{"compound": "PbBi2Nb2O9", "space_group": "I4/mmm", "system": "(001) surface", "method": "r²SCAN+rVV10", "χ (semilocal DFT) [eV]": 3.36, "IE (semilocal DFT) [eV]": 5.01}
{"compound": "skippenite (Bi2TeSe2)", "space_group": "R-3m", "system": "(0001) surface", "method": "r²SCAN+rVV10", "χ (semilocal DFT) [eV]": 4.61, "IE (semilocal DFT) [eV]": 5.46}